Simulation summary

* orthorhombic Nb-Ir compound NbIr2 (Cmcm): GGA-PBEsol longitudinal speed of sound in a polycrystal 5.395 km/s, transverse speed of sound in a polycrystal 2.985 km/s, elastic Debye temperature 400.8 K